First-principles data

r2SCAN meta-GGA predicts that La2MgIr3Ge4 (#115) has an imaginary part of the dielectric constant due to interband transitions at 0.5 eV of 52, an imaginary part of the dielectric constant due to interband transitions at 0.75 eV of 55, an imaginary part of the dielectric constant due to interband transitions at 1 eV of 36, an imaginary part of the dielectric constant due to interband transitions at 1.25 eV of 26, an imaginary part of the dielectric constant due to interband transitions at 1.5 eV of 18 and an imaginary part of the dielectric constant due to interband transitions at 2 eV of 11.